compound & case & method & remark & ω$_{harm}$ (lowest mode of the band) [1/cm] & upper end of the band's harmonic frequency range [1/cm] \\
\hline
α-cristobalite SiO2(101) with 4.9 single silanols per nm² & band of the rock of SiH3 bonded to O (2 modes per cell) at the reacting site after the step Hf-O-H* + SiH3(NiPr2) → Hf-O-SiH3* + HNiPr2 (earlier: HfCl4 binds at O-H and loses Cl as HCl, then H2O replaces the grafted group's Cl with OH, releasing HCl (three times)), 1.6 nm² cell & r2SCAN+rVV10 & such values missed their lab check in r2SCAN+rVV10; the product may have lower forms & 735 & 741 \\
H-terminated Si(100)-(2×1) (one H per dimer atom) & band of the bend of SiH bonded to three Si (2 modes per cell) at the reacting site before the step Si-H* + AlMe3 → Si-AlMe2* + CH4, computational cell 1.2 nm² in area & r2SCAN+rVV10 & - & 613 & 621 \\
β-Si$_{3}$N$_{4}$(10$\bar{1}$0) covered with NH$_{2}$ (4.5 nm⁻²) and NH (4.5 nm⁻²) & band of the Si-N stretch of NH2 bonded to Si (mixed with the motion of the slab's own bonds; 3 modes per cell), computational cell 1.3 nm² in area & r2SCAN+rVV10 & such values missed their lab check in r2SCAN+rVV10 & 846 & 866 \\